Simulation summary

the fcc Cu(001)/Ir(001) bimetal junction with fcc Ir (listed from the bottom up, coherent, strained by up to 3.8%, close-packed rows parallel) was studied in PBEsol (remark: the same calculation in r2SCAN missed its lab check; an idealized interface), where its adhesion work of Ir atop Cu equals 4.80 J/m^2.
Within r²SCAN, the coincidence interface of C54 TiSi2(001) with bcc Ta(110) (matched at 6:15 surface cells, rotated by 10.7°, Ta strained by 1.6% and 0.2%, with a the shortest axis and c the longest) (remark: this method missed its lab check; an idealized interface) is found to have an interfacial work of adhesion of 3.99 J/m^2 and a work of separation, with each side retaining its own interfacial atoms of 3.99 J/m^2.
the coincidence interface of Ir(111) with two sheets of graphene (surface cell ratio 13:16, relative rotation 13.9°, residual graphene strain -0.5% / -0.5%) was studied in r²SCAN+rVV10 (remark: the same calculation in r2SCAN missed its lab check; an idealized interface), where its interfacial work of adhesion equals 0.58 J/m^2.
Within PBEsol, the hcp Ru(0001) / 7 atomic planes of N-terminated WC-type TaN(0001) / hcp Ru(0001) junction (stacking sequence from the bottom, 16:13:16 surface-cell match, coherency strain at most 1.4%, relative azimuthal rotation of close-packed rows between neighbours 14° then 14°) (remark: the same calculation in r2SCAN missed its lab check; an idealized interface) is found to have a work of adhesion per unit area of the upper Ru to the TaN of 3.45 J/m^2.
the bcc Mo(110) / MnP-type NiSi(010) junction (stack given from the bottom upwards, 12:3 matched surface cells, coherency strain up to 1%, azimuthal misorientation 22° between successive crystals' close-packed rows) was studied in RPBE (remark: the same calculation in r2SCAN missed its lab check; an idealized interface), where its adhesion work of NiSi atop Mo equals 3.33 J/m^2.
Within r²SCAN, the fcc Rh(001) / 4 atomic planes of rock-salt TiN(001) / fcc Rh(001) junction (stacking sequence from the bottom, 5:4:5 surface-cell match, coherency strain at most 0.3%, relative azimuthal rotation of close-packed rows between neighbours 27° then 27°) (remark: this method missed its lab check; an idealized interface; it has moments that may be an artifact) is found to have a work of adhesion per unit area of the upper Rh to the TiN of 2.29 J/m^2.
the fcc Rh(111) / 1 atomic plane of bcc W(110) / fcc Rh(111) junction (stacking sequence from the bottom, 6:5:6 surface-cell match, coherency strain at most 2.6%, relative azimuthal rotation of close-packed rows between neighbours 19° then 19°, twin relationship between the leads) was studied in RPBE (remark: the same calculation in r2SCAN missed its lab check; an idealized interface; a layer is distorted or partly rebuilt), where its work of adhesion between the tungsten and the upper rhodium equals 5.23 J/m^2.
Within PBEsol, the bcc W(110)/bcc Ta(110) (4 ML)/bcc W(110) trilayer (ordered bottom → top, strained ≤2.7%, close-packed directions in parallel) (remark: the same calculation in r2SCAN missed its lab check; an idealized interface) is found to have a work of adhesion between the tantalum and the upper tungsten of 6.54 J/m^2.